First-principles data

[harmonic transition-state theory on rev-vdW-DF2] the reaction H2* → 2 H* on Ni-terminated δ-Ni2Si(100) (axes b < a < c) (remark: this method missed its lab check on barriers): log10 of the rate constant of the forward reaction in s⁻¹ at 200 °C = 9.3, log10 of the rate constant of the forward reaction in s⁻¹ at 300 °C = 10.0, log10 of the rate constant of the forward reaction in s⁻¹ at 400 °C = 10.5, log₁₀(k_−1/s⁻¹), reverse step, per site with θ = 1 for each reacting adsorbate, T = 300 °C = 10.1, log10 of the reactive sticking probability at 300 °C = -0.3
[HISS] Si vacancy near the pseudomorphic Si0.75Ge0.25/Si(001) interface, 4.8 Å deep on the Si side of interface 1, 4 Si bonds at the site (remark: one site in one model; the same calculation in HSE06 missed its lab check): Hubbard U of the defect level, U_eff, with q = +1 as the middle charge state = 0.29 eV, Hubbard U of the defect level, U_eff, with q = 0 as the middle charge state = 0.42 eV, Hubbard U of the defect level, U_eff, with q = -1 as the middle charge state = 0.32 eV
[PBEsol + Landauer transport] Si at the Σ11 (113)[1-10] symmetric tilt grain boundary in fcc Rh, substituting for Rh, 8.35 solute atoms per nm² (remark: the same calculation in r2SCAN missed its lab check on pure metals' clean boundaries; the solute changed the boundary's structure; may not be converged): solute-induced increase in specific grain boundary resistance = 0.33 fΩ m², specific resistance (resistance × area) = 0.531 fΩ m², average reflection probability R = 55.4 %, Landauer G/A = 1.044 ×10¹⁵ S/m²
[HSE06 on r2SCAN geometries] amorphous 2:1:1 indium-gallium-zinc oxide, Ga atom (bonded to 4 O; 3.84 Å from the defect) at an O vacancy holding two H (charge +2; as one H on metal and a hydroxyl; the missing O was bonded to 1 In, 1 Ga and 1 Zn; nearest metals Ga at 1.8 Å, Zn at 2.1 Å, In at 2.1 Å, Ga at 3.0 Å and Zn at 3.6 Å) (remark: such values missed their lab check; a learned potential made the glass; includes a lasting rearrangement of the glass; the sign means little, as η is near 1): ⁷¹Ga quadrupolar coupling constant C_Q = -9.7 MHz
[DLPNO-CCSD(T)/CBS//B3LYP-D4 plus ωB97M-V/SMD solvation with no outer waters] aqueous reaction of [Ag(H2O)5]⁺ with C3H4N2 to form [Ag(C3H4N2)(H2O)3]⁺ and 2 H2O, ligand, in any protonation state: pyrazole (remark: the same calculation in ωB97M-V/SMD missed its lab check; the method's mean absolute error on like measurements is 9.5 log units; a structure keeps a stray imaginary mode): log10 of the stability constant at 25 °C = 4.5
[harmonic transition-state theory on RPBE//rev-vdW-DF2] cleavage of adsorbed CH2NH into adsorbed CHNH and one H adatom on the Si-terminated (021) face of TiSi2 in the C49 structure (lattice constants ordered a < c < b): log₁₀(k_−1/s⁻¹), reverse step, per site with θ = 1 for each reacting adsorbate, T = 300 °C = 5.8, log10 of the reactive sticking probability at 300 °C = -2.6
[r2SCAN+rVV10] CH3 adsorbed on the α-quartz SiO2 (0001) surface (9.7 geminal silanols nm⁻²), molecular adsorbate, areal density 0.70 nm⁻² (remark: this method missed its lab check): adsorption energy (negative if bound) = -0.18 eV
[r2SCAN-D4//ωB97X-D3(BJ)] electron-impact ion-pair formation of Au⁺ and F⁻ from gas-phase AuF (remark: not checked against measurements): 0 K thermochemical threshold energy = 9.47 eV
[HSE06 on r2SCAN+rVV10 geometries] Pca2_1 ZrO2:Ce (6.25% of cation sites) with the dopants placed in successive adjacent cation planes perpendicular to the polar phase's c axis, zero stress, Zr30Ce2O64 supercell, lowest-energy unconstrained polarization switching path found for 32 formula units: calculated band-gap energy (at the transition state) = 4.00 eV
[B3LYP-D4/C-PCM with no outer waters] aqueous [RuOF3(OH)(H2O)], distorted octahedral, singlet: bond length r(O-H) at the H bearing the most positive charge = 0.973 angstrom, zero-point energy = 130.0 kJ/mol, number of atoms coordinated to Ru = 6
[B3LYP-D4/C-PCM] GeH(GeH3)2-OH in water, prior to attack on the bond marked by the dash: length of the Ge–O bond to the leaving group = 1.845 angstrom
[scalar-relativistic PBE0] P–Zr pair (neutral atoms, isolated), most stable electronic state found, E = 0 for the dissociated atoms (remark: not checked against measurements): E_int at R = 0.2 Å = 10987.8 eV, E_int at R = 0.25 Å = 6731.7 eV, E_int at R = 0.3 Å = 4391.6 eV, E_int at R = 0.35 Å = 3033.3 eV, E_int at R = 0.4 Å = 2189.2 eV, E_int at R = 0.45 Å = 1596.3 eV
[r2SCAN + spin-orbit coupling + Boltzmann transport with a constant mean free path] HfBe2 (P6/mmm), crystal structure from r2SCAN (remark: not checked against measurements; the lattice has imaginary phonons at 295 K in one or more functionals): transverse orbital magnetoresistance Δρ/ρ at Bλ = 100 T nm (averaged over three axes) = 0.23 %, transverse orbital magnetoresistance Δρ/ρ at Bλ = 1000 T nm (averaged over three axes) = 10 %, orbital LMR at B × MFP = 100 T nm (mean of three axes) = 0.095 %, orbital LMR at B × MFP = 1000 T nm (mean of three axes) = 3.5 %
[ωB97M-V/SMD//B3LYP-D4 with no outer waters] [MnO3(OH)]⁻ anion in water, tetrahedral, doublet: highest occupied molecular orbital (HOMO) energy = -9.672 eV, energy of the lowest unoccupied molecular orbital (which may be diffuse) = -1.579 eV, ΔE_solv (continuum model) = -260.6 kJ/mol, dipole moment (origin at the center of mass) = 2.39 D
[RPBE//rev-vdW-DF2] reaction Ni(iPr-dad)2* → Ni(CH3CH(CH3)NCHCHNC(CH3)CH3)(iPr-dad)* + H* on Ni/Si-terminated NiSi(111), iPr-dad: 1,4-diisopropyl-1,4-diazabutadiene (remark: the top lies below the separated reactants or products): transition-state level on the energy profile, with the gas-phase reactant as zero = 0.75 eV
[r²SCAN] amorphous 1:3:6 indium-gallium-zinc oxide, O atom (bonded to 1 In, 1 Ga and 2 Zn; to 1 In, 1 Ga and 1 Zn without the defect; 3.45 Å from the defect) at interstitial H (charge +1; as a hydroxyl; nearest metals Zn at 2.5 Å, Zn at 2.5 Å, Zn at 2.5 Å, In at 2.6 Å and Zn at 3.1 Å) (remark: not checked against measurements; a learned potential made the glass; without the cell's charged background, about 0.2 eV higher per unit of positive charge; with the core hole its sign may differ): O 1s BE shift (initial state only) vs. mean O BE of the defect-free film = 0.18 eV, defect-induced initial-state shift in the O 1s binding energy of the same atom = 0.19 eV